Relaxed structures from a DFT study of V on Al's site at the threading screw (c-type) dislocation in AlN (P63mc)

They can include metastable forms and reference structures, such as a clean host or a free molecule. Learned potentials proposed many of the starting structures, and made any amorphous part.

The defect in the dipole's cell (Al335N336V), relaxed in r2SCAN:
672
Lattice="17.0646 -18.8737 2.4891 20.2065 18.8737 -2.4891 0 0 9.9566" pbc="T T T"
N 26.646 11.678 -1.414
N 17.384 11.666 -1.326
N 15.868 14.31 -1.311
N 20.463 11.69 -1.2
N 23.556 11.69 -1.231
N 18.923 14.4 -1.087
Al 14.228 9.893 -1.025
N 22.015 14.4 -1.04
Al 26.672 9.876 -0.87
Al 15.798 7.224 -0.825
Al 17.353 9.879 -0.763
Al 15.804 12.527 -0.818
N 20.474 17.105 -0.78
Al 25.114 7.186 -0.745
Al 20.454 9.885 -0.65
Al 23.562 9.885 -0.687
Al 25.122 12.575 -0.67
Al 17.343 4.505 -0.559
Al 18.899 7.188 -0.647
Al 22.006 7.187 -0.621
Al 18.904 12.58 -0.615
Al 22.012 12.581 -0.567
Al 20.449 4.495 -0.469
Al 23.566 4.49 -0.524
Al 17.354 15.264 -0.493
Al 20.463 15.274 -0.376
Al 18.897 1.808 -0.236
Al 22.009 1.802 -0.232
N 34.401 1.825 -0.234
N 4.917 4.511 -0.107
N 31.228 1.852 0.014
Al 1.813 0.886 0.098
Al 4.905 0.885 0.094
N 7.981 4.62 0.094
Al 14.112 -0.922 0.196
Al 26.616 -0.943 0.245
Al 35.98 0.886 0.153
N 9.336 2.08 0.175
N 32.838 4.516 0.219
Al 7.944 0.929 0.251
Al 32.805 0.922 0.282
N 9.597 7.213 0.397
Al 15.764 -3.58 0.491
Al 25.071 -3.595 0.507
Al 6.457 3.6 0.481
N 11.154 9.897 0.536
N 11.066 -4.505 0.602
N 11.158 4.51 0.585
N 29.806 -4.483 0.66
Al 11.064 1.503 0.673
N 29.71 4.488 0.689
Al 12.663 -3.529 0.824
Al 29.784 -1.519 0.824
Al 7.979 6.355 0.804
N 12.708 7.21 0.756
Al 26.606 -6.322 0.878
Al 28.092 -3.715 0.889
Al 31.321 3.523 0.906
Al 9.449 3.778 0.881
N 28.188 7.183 0.884
N 14.257 9.903 0.877
N 12.871 1.966 1.036
N 26.634 9.872 1.029
N 7.981 -4.489 1.059
N 26.619 4.478 1.125
N 14.278 4.558 1.094
N 15.815 7.214 1.075
N 17.362 9.9 1.136
N 15.807 12.598 1.077
Al 11.131 -6.288 1.181
N 31.583 -1.981 1.189
N 9.567 -1.736 1.225
Al 11.117 6.31 1.163
N 25.082 7.183 1.151
N 23.542 9.893 1.213
N 25.093 12.593 1.232
Al 9.573 -8.995 1.322
Al 29.738 -6.283 1.261
N 28.183 1.724 1.287
N 17.341 4.475 1.341
Al 29.78 6.272 1.285
N 18.899 7.183 1.253
N 21.993 7.183 1.28
Al 12.67 9.004 1.314
N 20.451 9.895 1.25
N 18.906 12.607 1.285
N 22 12.601 1.333
N 4.907 -4.479 1.352
N 20.438 4.473 1.432
N 23.538 4.473 1.379
N 17.347 15.31 1.398
Al 9.567 -3.618 1.513
N 6.436 -1.776 1.532
Al 28.222 8.975 1.47
Al 14.217 11.692 1.473
N 20.451 15.302 1.522
Al 8.018 -6.303 1.554
N 15.764 1.75 1.576
N 25.057 1.769 1.558
Al 28.206 3.614 1.591
Al 12.701 3.686 1.556
Al 14.233 6.348 1.573
Al 26.66 6.292 1.64
Al 15.784 9.009 1.621
Al 31.36 -3.707 1.659
N 3.362 -1.771 1.677
N 34.455 -1.756 1.666
N 18.872 1.769 1.665
N 21.976 1.769 1.67
Al 25.105 8.979 1.72
Al 26.654 11.647 1.669
Al 17.331 6.298 1.811
Al 18.893 8.988 1.801
Al 22 8.987 1.836
Al 17.34 11.688 1.753
Al 23.556 11.681 1.847
Al 15.762 14.384 1.754
Al 6.473 -3.611 1.92
Al 15.767 3.608 1.912
Al 20.442 6.291 1.911
Al 23.551 6.29 1.86
Al 20.447 11.686 1.877
N 17.295 -0.93 1.986
N 20.417 -0.924 1.973
N 23.523 -0.931 2.002
N 1.806 0.925 1.999
N 4.907 0.931 2
N 35.962 0.93 2.05
Al 25.101 3.602 1.958
Al 18.883 14.385 1.99
Al 22.003 14.377 2.037
Al 3.365 -3.602 2.083
N 14.088 -0.976 2.116
N 26.592 -0.965 2.114
N 7.95 0.943 2.117
Al 18.878 3.601 2.071
Al 21.989 3.599 2.084
Al 7.886 -0.885 2.227
Al 10.67 -0.711 2.207
Al 14.131 0.947 2.185
Al 26.509 0.869 2.248
N 32.767 0.972 2.201
N 18.873 -14.372 2.335
N 18.866 -3.611 2.253
N 21.98 -3.614 2.266
Al 4.901 -0.911 2.342
Al 32.833 -0.943 2.282
Al 29.303 0.701 2.263
Al 17.309 0.91 2.332
Al 23.514 0.907 2.348
Al 20.443 17.068 2.292
N 15.753 -14.367 2.431
N 20.425 -6.295 2.433
N 15.747 -3.618 2.386
N 25.09 -3.628 2.408
Al 1.814 -0.909 2.389
Al 35.984 -0.909 2.404
Al 20.421 0.909 2.361
N 10.977 1.005 2.438
N 6.475 3.624 2.387
N 17.317 -11.685 2.516
N 20.427 -11.676 2.484
N 18.872 -8.988 2.517
N 21.979 -8.976 2.548
N 17.315 -6.299 2.489
N 23.54 -6.303 2.527
N 23.523 -11.642 2.602
N 15.765 -9.001 2.632
N 29.624 -1.016 2.56
N 14.202 -11.674 2.696
N 25.098 -8.99 2.728
N 14.205 -6.34 2.69
N 12.634 -3.682 2.729
Al 15.735 -1.768 2.724
Al 18.861 -1.782 2.658
Al 21.968 -1.784 2.67
Al 3.359 1.784 2.68
N 9.553 3.702 2.74
N 8.025 6.332 2.704
N 26.644 -6.321 2.776
N 28.177 -3.694 2.755
Al 25.054 -1.792 2.779
Al 6.439 1.789 2.777
Al 34.403 1.771 2.799
N 31.29 3.672 2.812
Al 17.324 -15.29 2.882
Al 20.426 -15.292 2.858
N 12.64 -8.995 2.888
Al 20.423 -4.478 2.906
Al 18.878 -12.594 3.034
N 11.075 -11.683 3
Al 17.323 -4.479 2.963
Al 23.524 -4.484 2.989
Al 9.492 1.857 3.045
Al 4.91 4.489 2.968
Al 14.22 -15.288 3.052
Al 15.777 -12.592 3.139
Al 21.972 -12.583 3.079
Al 17.333 -9.897 3.145
Al 20.426 -9.885 3.105
Al 18.878 -7.183 3.067
Al 21.972 -7.175 3.092
N 11.082 -6.305 3.081
Al 28.098 -1.864 3.102
N 11.158 6.285 3.064
Al 23.514 -9.865 3.218
N 9.533 -8.994 3.221
Al 15.788 -7.205 3.193
N 29.775 -6.276 3.161
Al 14.239 -4.54 3.175
Al 7.977 4.529 3.226
N 29.735 6.291 3.187
N 12.708 8.979 3.215
Al 14.23 -9.89 3.328
Al 25.068 -7.192 3.269
Al 26.603 -4.514 3.263
Al 12.722 -1.96 3.316
Al 32.893 4.53 3.26
Al 12.673 -12.584 3.384
N 9.423 -3.725 3.383
Al 31.381 1.944 3.383
N 28.191 8.983 3.37
N 14.26 11.681 3.371
Al 26.632 -9.87 3.469
Al 12.677 -7.205 3.478
N 7.957 -6.332 3.455
N 31.296 -3.546 3.543
N 12.668 3.529 3.453
N 28.067 3.716 3.457
N 14.247 6.278 3.467
N 26.606 6.326 3.541
Al 9.565 7.201 3.469
N 15.807 8.982 3.519
Al 11.122 -9.901 3.626
Al 28.181 -7.182 3.575
N 25.08 8.992 3.621
Al 11.122 9.897 3.618
N 17.367 11.683 3.649
N 26.636 11.666 3.57
N 15.828 14.385 3.637
Al 11.099 -4.517 3.667
Al 11.073 4.504 3.683
N 17.345 6.272 3.71
N 18.905 8.978 3.7
N 21.996 8.985 3.738
N 23.549 11.697 3.748
Al 9.566 -7.213 3.84
Al 29.69 -4.496 3.758
N 6.429 -3.577 3.83
N 10.961 -1.369 3.802
N 29.604 1.374 3.847
N 15.782 3.565 3.802
Al 29.748 4.499 3.755
N 20.442 6.274 3.811
N 23.532 6.278 3.762
Al 12.661 7.198 3.846
N 20.455 11.694 3.778
N 25.065 3.576 3.867
N 18.906 14.407 3.893
N 22.011 14.404 3.938
N 3.341 -3.573 3.983
N 18.88 3.574 3.969
N 21.975 3.573 3.984
Al 28.216 7.196 3.953
Al 14.224 9.89 3.956
N 7.904 -0.867 4.074
N 14.12 0.867 4.099
N 26.527 0.863 4.098
Al 14.195 4.492 4.148
Al 26.662 9.872 4.112
Al 15.788 12.573 4.135
Al 7.968 -4.597 4.176
Al 9.286 -2.056 4.206
N 4.883 -0.876 4.242
N 32.762 -0.869 4.188
N 17.301 0.877 4.224
N 23.501 0.876 4.246
Al 26.605 4.585 4.239
Al 15.774 7.195 4.152
Al 25.089 7.214 4.235
Al 17.339 9.884 4.21
N 20.468 17.106 4.191
Al 31.084 -1.77 4.298
N 1.794 -0.879 4.287
N 35.947 -0.877 4.296
N 20.415 0.88 4.26
Al 12.453 1.767 4.254
Al 27.92 2.039 4.262
Al 18.883 7.189 4.328
Al 20.445 9.888 4.327
Al 23.552 9.894 4.292
Al 25.119 12.579 4.308
Al 4.903 -4.505 4.431
Al 17.31 4.496 4.416
Al 21.992 7.193 4.358
Al 18.895 12.584 4.362
Al 22.007 12.585 4.411
Al 20.428 4.497 4.508
Al 23.533 4.501 4.457
Al 17.338 15.279 4.478
N 15.799 -1.825 4.619
N 18.882 -1.811 4.556
N 21.986 -1.813 4.568
N 3.383 1.811 4.58
Al 15.702 1.805 4.596
Al 20.459 15.276 4.598
Al 6.434 -1.809 4.67
N 25.1 -1.818 4.672
Al 34.342 -1.798 4.686
N 6.52 1.811 4.678
Al 18.854 1.808 4.735
Al 25.05 1.807 4.688
N 34.449 1.824 4.695
N 17.318 -15.259 4.782
N 20.43 -15.26 4.759
N 20.435 -4.499 4.806
Al 3.349 -1.809 4.761
Al 21.965 1.808 4.754
N 14.2 -15.255 4.948
N 18.879 -12.577 4.935
N 17.327 -4.508 4.862
N 23.556 -4.503 4.891
N 28.229 -1.882 4.928
N 9.7 1.861 4.902
N 4.941 4.502 4.871
N 15.763 -12.574 5.039
N 21.988 -12.567 4.98
N 17.329 -9.896 5.044
N 20.435 -9.882 5.006
N 18.881 -7.194 4.968
N 21.992 -7.186 4.993
N 23.543 -9.871 5.118
N 15.786 -7.229 5.091
N 14.263 -4.617 5.07
N 12.909 -2.077 5.15
Al 17.34 -0.882 5.058
Al 20.431 -0.884 5.051
Al 23.534 -0.886 5.083
Al 1.825 0.886 5.076
Al 4.939 0.882 5.083
Al 35.999 0.886 5.12
N 8.059 4.52 5.117
Al 17.32 -17.088 5.19
N 14.21 -9.88 5.226
N 25.108 -7.199 5.167
N 26.678 -4.521 5.157
Al 14.301 -0.926 5.223
Al 26.692 -0.932 5.195
Al 8.131 0.924 5.181
N 31.545 2.053 5.225
N 32.905 4.605 5.158
N 12.652 -12.542 5.276
Al 18.884 -3.578 5.332
Al 21.986 -3.58 5.344
Al 32.956 0.921 5.311
Al 18.878 -14.393 5.413
N 26.668 -9.882 5.368
N 12.647 -7.209 5.38
N 9.611 7.203 5.367
Al 15.776 -14.394 5.51
N 11.09 -9.893 5.527
N 28.233 -7.198 5.475
Al 20.432 -6.276 5.512
Al 15.788 -3.596 5.452
Al 25.094 -3.58 5.495
Al 6.481 3.583 5.475
N 11.158 9.896 5.518
Al 17.334 -11.696 5.594
Al 20.428 -11.685 5.562
Al 18.883 -8.985 5.595
Al 21.976 -8.973 5.629
Al 17.338 -6.287 5.563
Al 23.535 -6.278 5.608
N 11.087 -4.507 5.566
N 11.178 4.507 5.577
Al 23.515 -11.665 5.69
Al 15.795 -9.004 5.712
N 9.537 -7.205 5.74
N 29.796 -4.507 5.652
Al 11.182 -1.499 5.652
Al 29.828 1.446 5.689
N 29.73 4.495 5.655
N 12.704 7.198 5.743
Al 14.236 -11.677 5.769
Al 25.081 -8.98 5.807
Al 14.266 -6.351 5.783
Al 28.196 -3.524 5.849
Al 9.581 3.533 5.802
Al 8.02 6.3 5.776
Al 26.637 -6.286 5.851
Al 12.797 -3.774 5.858
Al 31.439 3.752 5.942
N 28.187 7.2 5.855
N 14.26 9.89 5.855
Al 12.678 -8.999 5.966
N 9.375 -1.963 6.018
N 14.265 4.489 6.03
N 15.808 7.192 6.048
N 26.645 9.895 6.011
N 15.846 12.546 6.035
Al 11.124 -11.687 6.085
Al 11.129 -6.306 6.146
N 7.967 -4.554 6.08
N 28.028 1.932 6.081
N 26.61 4.541 6.144
N 25.079 7.205 6.136
N 17.369 9.876 6.109
N 31.261 -1.769 6.237
N 12.679 1.739 6.196
Al 11.114 6.291 6.154
N 18.901 7.177 6.229
N 20.455 9.891 6.228
N 23.545 9.901 6.192
N 25.107 12.604 6.207
Al 9.574 -8.998 6.298
Al 29.731 -6.277 6.254
N 4.903 -4.472 6.33
N 17.341 4.478 6.319
Al 29.778 6.293 6.253
N 21.994 7.184 6.259
Al 12.672 8.994 6.292
N 18.92 12.595 6.263
N 22.01 12.601 6.311
N 20.441 4.473 6.41
N 23.537 4.475 6.357
Al 28.229 8.99 6.448
Al 14.234 11.678 6.441
N 17.391 15.302 6.39
Al 9.544 -3.682 6.539
N 15.811 1.777 6.5
Al 12.678 3.621 6.485
Al 14.227 6.303 6.526
N 20.48 15.301 6.498
Al 8.012 -6.344 6.557
Al 31.3 -3.618 6.561
N 34.42 -1.752 6.593
N 6.482 -1.747 6.565
N 18.888 1.772 6.636
N 25.095 1.757 6.583
Al 28.189 3.661 6.603
Al 26.658 6.332 6.639
Al 15.785 8.991 6.593
Al 26.679 11.682 6.647
N 3.372 -1.767 6.661
N 21.989 1.769 6.655
Al 25.11 8.999 6.703
Al 17.363 11.654 6.73
Al 15.851 14.279 6.741
Al 17.333 6.296 6.789
Al 23.554 6.294 6.839
Al 18.9 8.979 6.779
Al 22.006 8.988 6.815
Al 23.569 11.688 6.825
Al 6.478 -3.605 6.9
Al 15.774 3.612 6.889
Al 25.106 3.604 6.938
Al 20.445 6.29 6.889
Al 20.461 11.68 6.856
N 17.337 -0.929 6.964
N 20.432 -0.924 6.952
N 23.529 -0.932 6.979
N 1.828 0.926 6.976
N 4.949 0.932 6.978
N 35.995 0.936 7.023
Al 18.884 3.602 7.046
Al 18.923 14.369 6.969
Al 22.027 14.376 7.015
N 17.334 -17.06 7.089
Al 3.366 -3.599 7.065
N 26.638 -0.953 7.09
N 14.296 -0.939 7.088
N 8.156 0.978 7.101
Al 21.995 3.599 7.066
N 18.879 -3.612 7.233
N 21.989 -3.615 7.245
Al 8.116 -0.945 7.171
Al 11.571 0.72 7.179
Al 14.358 0.888 7.196
Al 26.711 0.932 7.193
N 32.949 0.971 7.182
N 18.885 -14.374 7.314
Al 4.937 -0.908 7.324
Al 32.96 -0.849 7.328
Al 17.346 0.912 7.306
Al 20.438 0.909 7.339
Al 23.548 0.906 7.327
Al 20.509 17.066 7.275
N 15.771 -14.365 7.409
N 20.433 -6.299 7.412
N 15.77 -3.621 7.358
N 25.103 -3.619 7.393
N 11.271 -0.997 7.413
Al 1.822 -0.908 7.364
Al 35.99 -0.904 7.365
V 30.182 -0.748 7.389
N 6.496 3.621 7.371
N 17.327 -11.683 7.494
N 20.438 -11.682 7.463
N 18.879 -8.99 7.496
N 21.989 -8.985 7.528
N 17.324 -6.302 7.465
N 23.548 -6.302 7.507
N 29.905 0.996 7.489
N 23.548 -11.672 7.586
N 15.774 -8.992 7.612
Al 18.884 -1.782 7.641
Al 21.979 -1.784 7.648
N 14.223 -11.647 7.669
N 25.106 -8.994 7.705
N 14.222 -6.327 7.684
N 26.661 -6.32 7.745
N 12.692 -3.697 7.717
Al 15.806 -1.785 7.746
Al 25.076 -1.771 7.728
Al 3.383 1.784 7.655
Al 6.509 1.771 7.711
N 9.61 3.685 7.708
N 8.038 6.342 7.667
Al 20.44 -15.294 7.836
N 28.229 -3.647 7.756
Al 34.474 1.798 7.823
N 31.338 3.689 7.803
Al 17.336 -15.292 7.861
N 12.645 -8.985 7.866
Al 17.336 -4.485 7.938
Al 20.432 -4.481 7.884
Al 4.921 4.482 7.95
Al 14.237 -15.278 8.015
Al 18.886 -12.595 8.013
N 11.087 -11.67 7.988
Al 18.884 -7.186 8.046
N 11.088 -6.28 8.047
Al 23.533 -4.481 7.966
Al 12.753 -1.852 8.019
Al 15.786 -12.586 8.114
Al 21.984 -12.592 8.06
Al 17.339 -9.895 8.124
Al 20.432 -9.889 8.084
Al 21.98 -7.18 8.07
Al 28.113 -1.84 8.131
Al 31.411 1.848 8.12
N 11.162 6.306 8.055
Al 23.528 -9.882 8.195
N 9.538 -8.975 8.199
Al 15.799 -7.2 8.18
Al 25.08 -7.191 8.24
N 29.787 -6.278 8.157
Al 14.268 -4.524 8.202
Al 26.63 -4.509 8.201
Al 8.005 4.543 8.155
N 29.738 6.272 8.154
N 12.711 8.992 8.192
Al 14.24 -9.874 8.308
Al 9.521 1.963 8.297
Al 32.919 4.519 8.285
N 28.196 8.973 8.348
N 14.268 11.68 8.342
Al 12.709 -12.535 8.37
Al 26.636 -9.88 8.445
N 9.578 -3.523 8.437
N 12.821 3.727 8.355
N 14.288 6.333 8.427
Al 12.681 -7.194 8.452
N 7.998 -6.274 8.452
N 31.46 -3.675 8.454
N 28.213 3.519 8.506
N 26.646 6.271 8.535
Al 9.567 7.206 8.452
N 15.819 8.998 8.495
Al 11.125 -9.885 8.607
Al 28.188 -7.179 8.558
Al 11.145 4.518 8.642
N 25.096 8.978 8.6
Al 11.121 9.897 8.594
Al 11.172 -4.499 8.664
Al 29.774 -4.48 8.716
N 17.36 6.28 8.692
N 23.547 6.268 8.738
N 18.916 8.973 8.68
N 22.004 8.979 8.716
Al 9.585 -7.193 8.831
N 6.464 -3.562 8.79
N 11.282 1.374 8.777
N 15.815 3.578 8.799
N 25.099 3.56 8.831
Al 29.815 4.486 8.751
N 20.455 6.271 8.79
Al 12.678 7.213 8.812
N 18.904 3.573 8.946
Al 28.232 7.182 8.942
N 3.367 -3.573 8.963
N 30.17 -1.144 9.017
N 14.339 0.87 9.044
N 22 3.57 8.964
Al 8.052 -4.488 9.133
N 8.128 -0.864 9.085
N 26.738 0.859 9.112
Al 14.277 4.598 9.146
Al 9.796 -1.764 9.241
N 4.948 -0.874 9.216
N 33.09 -0.836 9.182
N 17.361 0.878 9.205
N 20.45 0.879 9.238
N 23.564 0.871 9.221
Al 12.957 2.059 9.18
Al 26.682 4.485 9.197
Al 31.747 -2.044 9.344
N 1.843 -0.877 9.262
N 36.052 -0.867 9.263
Al 28.351 1.781 9.323
Al 4.938 -4.494 9.406
N 18.861 -1.809 9.541
N 21.979 -1.812 9.548
Al 6.547 -1.802 9.584
N 15.723 -1.809 9.647
N 25.084 -1.826 9.63
N 3.361 1.814 9.554
N 6.445 1.828 9.607
Al 15.811 1.81 9.637
Al 25.154 1.794 9.611
N 20.442 -15.26 9.736
Al 3.399 -1.807 9.731
Al 34.534 -1.807 9.731
N 17.329 -15.258 9.762
N 17.303 -4.499 9.841
N 20.423 -4.497 9.785
N 14.22 -15.244 9.919
N 18.881 -12.574 9.913
N 18.871 -7.19 9.947
N 23.538 -4.507 9.867
N 12.541 -1.858 9.876
N 15.768 -12.566 10.014
N 21.992 -12.573 9.96
N 17.322 -9.885 10.024
N 20.432 -9.882 9.985
N 21.983 -7.188 9.969
Al 17.306 -0.88 10.048
Al 20.423 -0.885 10.029
N 23.539 -9.875 10.092
N 15.761 -7.198 10.077
N 25.092 -7.215 10.14
N 26.62 -4.583 10.099
N 14.184 -4.517 10.093
N 28.093 -2.006 10.053
Al 23.528 -0.887 10.056
Al 17.343 -17.088 10.171
N 14.207 -9.875 10.207
N 12.664 -12.55 10.269
N 26.666 -9.879 10.346
N 12.634 -7.2 10.35
Al 18.87 -3.578 10.31
Al 21.974 -3.58 10.323
Al 18.887 -14.391 10.391
Al 15.788 -14.383 10.485
Al 20.43 -11.686 10.54
N 11.089 -9.892 10.505
N 28.225 -7.192 10.459
Al 17.327 -6.278 10.546
Al 20.425 -6.275 10.49
Al 17.335 -11.688 10.572
Al 18.879 -8.981 10.574
Al 21.973 -8.974 10.605
Al 23.525 -6.283 10.582
Al 23.519 -11.668 10.659
Al 15.785 -8.986 10.692
N 9.541 -7.198 10.727
Al 14.241 -11.673 10.756
Al 25.072 -8.989 10.784
Al 14.225 -6.296 10.755
Al 12.675 -8.989 10.944
Al 11.125 -11.689 11.058
N 17.318 -17.057 12.072
